Simulation summary

With r2SCAN, we obtain for cadmium substituting for lutetium in pyrochlore Lu2Sn2O7 (sublattice concentration 1/8) a substitution energy E_sub of 8.4 eV.
With PBEsol, we obtain for vanadium substituting for platinum in pyrite-type PtN2 (sublattice concentration 1/8) a substitution energy E_sub of -0.6 eV.
Calculations on Li substituting for Al (next to 6 Al and 8 Ru) in Ru2Al3 (space group I4/mmm) (1 in 15) with PET-OMat-S (machine-learned potential) yield a substitution energy E_sub of 2.2 eV.
Calculations on Ba substituting for Sr in SrSi2 (space group R-3m) (1 in 8) with OFR2 (remark: doubtful: it includes the strain energy of another functional's geometry) yield a substitution energy E_sub of 0.1 eV.
With WC, we obtain for Na substituting for Ba in Ba2Nb5O9 (space group P4/mmm) (1 in 4) (remark: doubtful: it includes the strain energy of another functional's geometry) a substitution energy E_sub of 2.4 eV.
With r2SCAN+rVV10, we obtain for tellurium substituting for phosphorus (site 2 of 4) in Ga3Al4P4As3 (space group R3m) (sublattice concentration 1/12) (remark: doubtful: it includes the strain energy of another functional's geometry) a substitution energy E_sub of 1.5 eV.
With TM, we obtain for lanthanum substituting for scandium in Sc3O (space group R-3c) (sublattice concentration 1/24) (remark: doubtful: it includes the strain energy of another functional's geometry) a substitution energy E_sub of 0.8 eV.
With HSE06, we obtain for fluorine substituting for oxygen (next to 2 Ge) in melilite-type Ba2CuGe2O7 (sublattice concentration 1/28) (remark: doubtful: it includes the strain energy of another functional's geometry) a substitution energy E_sub of 1.0 eV.
With HSE06+D3(BJ), we obtain for arsenic substituting for sulfur (site 2 of 2) in Hf2TaS4Se2 (space group P-3m1) (sublattice concentration 1/16) (remark: doubtful: it includes the strain energy of another functional's geometry) a substitution energy E_sub of 2.8 eV.
With PBEsol, we obtain for lanthanum substituting for yttrium in Mg3Y3PdGa2 (space group P31m) (sublattice concentration 1/9) a substitution energy E_sub of 0.3 eV.
With AM05, we obtain for Te substituting for As (site 1 of 6) in GaAlAs2 (space group P1) (1 in 12) (remark: doubtful: it includes the strain energy of another functional's geometry) a substitution energy E_sub of 1.0 eV.
Calculations on tellurium substituting for sulfur in Pt2AgS4 (space group I41/amd) (sublattice concentration 1/16) with rev-vdW-DF2 (remark: doubtful: it includes the strain energy of another functional's geometry) yield a substitution energy E_sub of 0.4 eV.
With LDA, we obtain for P substituting for Se in Sb4SeTe5 (space group R3m) (1 in 4) a substitution energy E_sub of 1.0 eV.
With LDA, we obtain for lead substituting for gallium in ZrNi4Ga (space group F-43m) (sublattice concentration 1/4) (remark: doubtful: it includes the strain energy of another functional's geometry) a substitution energy E_sub of 1.4 eV.
With BEEF-vdW, we obtain for yttrium substituting for lanthanum (next to 4 Ag and 8 Si) in La2AgSi3 (space group Fmmm) (sublattice concentration 1/8) (remark: doubtful: it includes the strain energy of another functional's geometry) a substitution energy E_sub of 0.3 eV.
Calculations on lead substituting for germanium in A15 Nb3Ge (sublattice concentration 1/8) with HSE06 yield a substitution energy E_sub of 1.5 eV.
With r2SCAN+D3(BJ), we obtain for silicon substituting for indium (site 2 of 2) in In2Al3BAs6 (space group Cm) (sublattice concentration 1/6) a substitution energy E_sub of 1.0 eV.
With PET-OMat-S (machine-learned potential), we obtain for zirconium substituting for yttrium in Y2AuIn8 (space group Cmmm) (sublattice concentration 1/6) a substitution energy E_sub of 1.1 eV.
Calculations on gallium substituting for niobium in NbIr (space group P4/mmm) (sublattice concentration 1/16) with OFR2 (remark: doubtful: it includes the strain energy of another functional's geometry) yield a substitution energy E_sub of 0.3 eV.
With r2SCAN, we obtain for manganese substituting for titanium (3-fold site) in WTiC2 (space group P31m) (sublattice concentration 1/9) a substitution energy E_sub of 1.5 eV.
Calculations on germanium substituting for carbon in 211 MAX phase Nb2AlC (sublattice concentration 1/8) with optB88-vdW (remark: doubtful: it includes the strain energy of another functional's geometry) yield a substitution energy E_sub of 4.4 eV.
With HSE06, we obtain for yttrium substituting for gold in L12 AuCu3 (space group Pm-3m) (sublattice concentration 1/8) (remark: doubtful) a substitution energy E_sub of 0.3 eV.
Calculations on selenium substituting for phosphorus in LaNiP (space group P63/mmc) (sublattice concentration 1/12) with PBEsol yield a substitution energy E_sub of -0.1 eV.
Calculations on calcium substituting for barium in BaLaTe2 (space group R3m) (sublattice concentration 1/7) with MS-PBEl (remark: doubtful: it includes the strain energy of another functional's geometry) yield a substitution energy E_sub of 0.7 eV.
Calculations on palladium substituting for copper in La3Cu2Zn7 (space group C2/m) (sublattice concentration 1/6) with HSE06 yield a substitution energy E_sub of -1.2 eV.
Calculations on Si substituting for Ag in L12 Pt3Ag (space group Pm-3m) (1 in 8) with AM05 (remark: doubtful: it includes the strain energy of another functional's geometry) yield a substitution energy E_sub of -1.6 eV.
Calculations on bismuth substituting for zirconium in Co2ZrSi2 (space group I4/mmm) (sublattice concentration 1/5) with TM yield a substitution energy E_sub of 4.5 eV.
Calculations on As substituting for Al in TiCu2Al (space group Fm-3m) (1 in 8) with LDA (remark: doubtful: it includes the strain energy of another functional's geometry) yield a substitution energy E_sub of 1.4 eV.
With SevenNet-l3i5 (machine-learned potential), we obtain for cobalt substituting for copper in MgHfCu4 (space group F-43m) (sublattice concentration 1/16) a substitution energy E_sub of -0.2 eV.
Calculations on silicon substituting for indium in chalcopyrite AgInSe2 (sublattice concentration 1/10) with BEEF-vdW (remark: doubtful) yield a substitution energy E_sub of 1.3 eV.
Calculations on lithium substituting for magnesium (next to 12 Mg) in Mg14CuBi (space group P-6m2) (sublattice concentration 1/28) with AM05 (remark: doubtful: it includes the strain energy of another functional's geometry) yield a substitution energy E_sub of -0.2 eV.
Calculations on arsenic substituting for tellurium (site 1 of 3) in ordered W0.5Mo0.5S0.5Te1.5 (space group Cm) (sublattice concentration 1/12) with r2SCAN+rVV10 (remark: doubtful) yield a substitution energy E_sub of 0.8 eV.